According to r²SCAN, Ca2PH (P-3m1, no. 164) (remark: doubtful) has a direction-averaged hole mass mh (harmonic mean) of 1.018 m₀. At the DFT-LDA level, SiGeSe4O12 (P-1) (remark: doubtful) shows a direction-averaged hole mass mh (harmonic mean) of 3.675 m₀. According to DFT-LDA, scandium cadmium aluminum oxide (ScCd3AlO6) (R3m, no. 160) has a direction-averaged hole mass mh (harmonic mean) of 3.567 m₀. According to r²SCAN, B5N2P2As (Cm, no. 8) (remark: doubtful) has a direction-averaged hole mass mh (harmonic mean) of 0.332 m₀. At the MS1 level, magnesium germanium nitride (MgGeN2) (I-42d, no. 122) shows a direction-averaged hole mass mh (harmonic mean) of 0.591 m₀. At the DFT-LDA level, cesium potassium platinum hydride (Cs3KPt2H4) (P-4m2, no. 115) shows a direction-averaged hole mass mh (harmonic mean) of 3.023 m₀. According to r²SCAN, RbScGeBr3Cl3 (P1, no. 1) (remark: doubtful) has a direction-averaged hole mass mh (harmonic mean) of 4.315 m₀. At the AM05 level, tantalum iridium silicide (TaIrSi) (F-43m, no. 216) shows a direction-averaged hole mass mh (harmonic mean) of 0.682 m₀. At the r2SCAN+D4 level, cesium rubidium beryllium phosphide (Cs2Rb2BeP2) (R-3m, no. 166) shows a direction-averaged hole mass mh (harmonic mean) of 1.527 m₀. According to GGA-PBEsol, NaLaSnO4 (P4/nmm) has a direction-averaged hole mass mh (harmonic mean) of 4.276 m₀, a polycrystalline shear modulus in the Voigt-Reuss-Hill approximation of 35.69 GPa, an isotropic Young's modulus in the Voigt–Reuss–Hill (VRH) scheme of 96.38 GPa, a C11 of 167.4 GPa and a C12 of 59.38 GPa. At the r²SCAN level, magnesium copper phosphide (MgCuP) (P63mc, no. 186) shows a direction-averaged hole mass mh (harmonic mean) of 0.282 m₀ and an energy per atom referenced to the F-43m structure of -3.78 meV/atom. At the GGA-PBEsol level, AgBi3O6 (P2/m) shows a direction-averaged hole mass mh (harmonic mean) of 2.539 m₀, a polycrystalline shear modulus in the Voigt-Reuss-Hill approximation of 31.35 GPa, an isotropic Young's modulus in the Voigt–Reuss–Hill (VRH) scheme of 84.00 GPa, a Poisson's ratio νH in the Hill approximation of 0.340 and an isotropic aggregate VP of 3.753 km s⁻¹. According to AM05, SrSn2Br5Cl (Cm) (remark: doubtful) has a direction-averaged hole mass mh (harmonic mean) of 1.786 m₀. According to r²SCAN, Li2CdSiSeS2Te (P1, no. 1) has a direction-averaged hole mass mh (harmonic mean) of 1.071 m₀, a largest normal-mode wavenumber at the simulation cell's Brillouin-zone center of 509.2 cm⁻¹ and a ΔE_mix vs. Cm Li2CdSiSe3Te and Cm Li2CdSiS3Te of -2.312 meV/atom. According to r²SCAN, zinc scandium tin nitride (ZnSc2SnN4) (I-4, no. 82) (remark: doubtful) has a direction-averaged hole mass mh (harmonic mean) of 2.285 m₀. According to DFT-LDA, lithium barium calcium phosphide (Li2BaCaP2) (P-3m1, no. 164) has a direction-averaged hole mass mh (harmonic mean) of 0.206 m₀, a polycrystalline shear modulus in the Voigt-Reuss-Hill approximation of 38.57 GPa, an isotropic Young's modulus in the Voigt–Reuss–Hill (VRH) scheme of 92.90 GPa, a C11 of 111.1 GPa and a C12 of 23.30 GPa.